Calculated properties

formula, system, functional, remark, result
bond-breaking step Rh(CH₂CHCH₂)₃* → Rh(CH₂CHCH₂)₂(CH₂CHCH)* + hydrogen adatom on rhodium (211) with a preadsorbed CO density of 7.3 nm⁻², A = 1.78 nm², harmonic transition-state theory on r²SCAN+rVV10//rev-vdW-DF2, "the same calculation in rev-vdW-DF2 missed its lab check on clean surfaces' barriers; the barrier may be too high, as the path starts above the reactants' lowest state; any barrier to entering the layer is left out; the slab's lower magnetic state isn't used; may be too fast, as any rise to the separated fragments isn't counted", "log10 of the reactive uptake coefficient at 300 °C, excluding site blocking by the layer 0.0"
reaction Ru(CH3)Cp(CO)2* → Ru(cyclo[CCHCHCHCH])(CH3)(CO)2* + H* on Ru(0001) precovered with 6.3 CH3 per nm², A = 1.59 nm², harmonic transition-state theory on rev-vdW-DF2, "this method missed its lab check on clean surfaces' barriers; the layer rearranges into a higher form than its reference, and a lower one may exist; the search may have missed a lower arrangement of the layer; any barrier to entering the layer is left out; may be too fast, as any rise to the separated fragments isn't counted", "log10 of the reactive uptake coefficient at 300 °C, excluding site blocking by the layer -0.2"
the reaction Ir(C2H4)2(Cp)* → Ir(C2H4)(Cp)* + C2H4* on Ir(211), -, harmonic transition-state theory on optB88-vdW//rev-vdW-DF2, "the same calculation in rev-vdW-DF2 missed its lab check on barriers; it probably has a faster way to split; only an estimate, as no saddle converged; further bonds break past the saddle", log10 of the reaction probability per gas-surface collision at 300 °C 0.0
CH₃CH₂OH* dissociation to CH₃CHOH* and H* on the Mo(110) surface at a Cp precoverage of 2.3 nm⁻², A = 1.75 nm², harmonic transition-state theory on r²SCAN+rVV10//rev-vdW-DF2, the same calculation in rev-vdW-DF2 missed its lab check on clean surfaces' barriers; any barrier to entering the layer is left out, "log10 of the reactive uptake coefficient at 300 °C, excluding site blocking by the layer -3.2"